First-principles data

BiLi2Rb in Fm-3m
functional: r2SCAN
formation energy per atom: -0.47 eV per atom

BiMgLi2 in F-43m
functional: r2SCAN
formation energy per atom: -0.30 eV per atom

CrCdF5 in C2/c
functional: r²SCAN+U
formation energy per atom: -2.79 eV per atom

Cs4GeO4 in P-421c
functional: r2SCAN
formation energy per atom: -1.69 eV per atom

BiPbTlF6 in P-3
functional: r2SCAN
formation energy per atom: -2.43 eV per atom

MoO3 in P4/nmm
functional: r²SCAN+U
formation energy per atom: -1.87 eV per atom
lab value: MoO3 (orthorhombic, Pnma): formation enthalpy = -745 kJ/mol (298 K)

ordered Mg0.5Cd0.5Se in I-42d
functional: r²SCANh
formation energy per atom: -1.16 eV per atom

CuBa2NaO4 in I4/mmm
functional: PBE
formation energy per atom: -1.80 eV per atom

NiK3F6 in C2/m
functional: r²SCAN+U
formation energy per atom: -2.63 eV per atom

AlGaGd in P-6m2
functional: r2SCAN
formation energy per atom: -0.63 eV per atom

Th2Zn17-type Zn17Sm2
functional: PBE
formation energy per atom: -0.26 eV per atom

NiW4Si3 in I4/mcm
functional: r2SCAN
formation energy per atom: -0.21 eV per atom